Calculated properties

crystal  space group  system  functional  remark  electron work function [eV]
(0001)-oriented trigonal Ag1 Pt2 surface  #164  14.0 Å slab  r2SCAN+SOC  doubtful  5.83
monoclinic Mo2 Re1 Se8 W1  #6  isolated sheet, 1 monolayer  r2SCAN+D3(BJ)-ATM  -  3.89
(110)-oriented monoclinic Pd1 Sc2 Zn6 surface  #12  9.5 Å slab  PBEsol  -  3.60
Ag4TeO5  I4/m  (100) surface, 12.4 Å film  GAM  -  6.10
Ge1 Se4 Sn1  -  point defect Sb(Sn) in a sheet, substitution level 1/4  EV93  doubtful  4.97
In2 Pt1  -  (101) surface slab, ≈11 Å thick, In → Ga substitution at the outermost In sites  HSE12  -  4.41
(100)-oriented tetragonal La1 Mg1 Rh1 Si2 surface  #119  4.1 Å slab  r2SCAN+SOC  -  2.92
Nb5AlSn2  I4/mcm  (101) surface, 11.6 Å film  PBEsol  -  4.18
(001)-oriented cubic Ba1 Ga1 Pt1 surface  #198  6.8 Å slab  HSE06  -  2.81
Ca2C2At  C2/c  (010) surface, 4.2 Å film  HSE06  doubtful  2.51
NbMn4P2  P42/mnm  (001) surface, 9.0 Å film  HSE06  -  4.26
(010)-oriented monoclinic Ba6 N2 P1 surface  #12  4.1 Å slab  TM  -  1.94
(110)-oriented tetragonal Ag1 Cu1 La2 surface  #123  5.2 Å slab  r2SCAN+SOC  -  2.74
tetragonal triuranium silicide (U₃Si)  #140  (101)-oriented surface, 7.3 Å slab  r²SCAN  -  3.35
(110)-oriented tetragonal Ag1 Nb1 Zr2 surface  #123  4.8 Å slab  PBEsol  -  3.98
(100)-oriented tetragonal In5 Ti2 surface  #127  5.0 Å slab  PBEsol  -  3.92
(001)-oriented monoclinic Hf2 Ir1 Pd1 surface  #12  13.3 Å slab  r²SCAN  -  4.29
(001)-oriented orthorhombic Al1 Ir1 Mo1 surface  #74  11.2 Å slab  r²SCAN  -  5.05
(112̄0)-oriented trigonal Al1 O3 Sn1 surface  #162  7.5 Å slab  HISS  doubtful: a missing or small moment may come from starting with too little spin, or none  3.84
(101)-oriented tetragonal La4 Sc1 surface  #139  7.2 Å slab  r²SCAN  -  2.78
(100)-oriented tetragonal In1 Pt2 U2 surface  #127  3.8 Å slab  PBEsol  not the ground state  3.58
(001)-oriented orthorhombic Au3 In1 surface  #59  5.1 Å slab  r²SCAN  -  4.68
Ba3Pd2Ga2  Immm  (100) surface, 10.9 Å film  HSE06  -  2.50
monoclinic yttrium pentaphosphide (YP₅)  #11  (001)-oriented surface, 10.3 Å slab  GAM  -  3.76
Ba4AgGe  C2/c  (001) surface, 6.2 Å film  rev-vdW-DF2  -  2.49
Ti1 V2  -  (101̄0) surface slab, approximately 13 Å thick  HSEsol  -  4.16
(100)-oriented tetragonal Ge2 La1 Pd1 Zn1 surface  #119  4.2 Å slab  r²SCAN  doubtful  4.08
Y2NiZn  Fm-3m  (110) surface, 4.8 Å film  HSE06  doubtful  3.24
(100)-oriented tetragonal Ga2 S4 Sb1 surface  #87  7.2 Å slab  rMS-RPBEl  -  5.36
(100)-oriented tetragonal Cs3 O4 Pt1 surface  #139  6.7 Å slab  r²SCAN  -  3.78
Ag6 Mg8 Sn1  -  (101̄1) surface slab, film thickness ~13 Å, plane indexed on the ordered lattice, Li replacing the outermost Ag atoms  PBEsol  -  3.54
(110)-oriented tetragonal Ag1 Te2 Zn1 surface  #122  6.6 Å slab  PBEsol+D3  -  5.48